Simulation summary

r²SCAN+rVV10 gives Te–O glass (33.3 at.% Te and 66.7 at.% O) (remark: a learned potential made the glass) a harmonic vibrational heat capacity per unit mass at 500 K of 0.425 J/g·K and a harmonic vibrational heat capacity per unit mass at 600 K of 0.437 J/g·K. r²SCAN predicts that amorphous Al66Si34 oxide (remark: a learned potential made the glass) has a calculated bandgap with tail states of 4.440 eV. r²SCAN+rVV10 predicts that amorphous P14Se86 (remark: a learned potential made the glass; this method failed its lab check; its conductivities tend to be low) has a kAF (T = 100 K) of 0.131 W/(m K), a kAF (T = 150 K) of 0.137 W/(m K), a kAF (T = 200 K) of 0.139 W/(m K), a kAF (T = 250 K) of 0.140 W/(m K), a kAF (T = 400 K) of 0.142 W/(m K) and a kAF (T = 500 K) of 0.142 W/(m K). r²SCAN with HSE06's shift gives Sn0.55Zn0.45O1.55 glass (remark: a learned potential made the glass) a n at 633 nm of 2.088.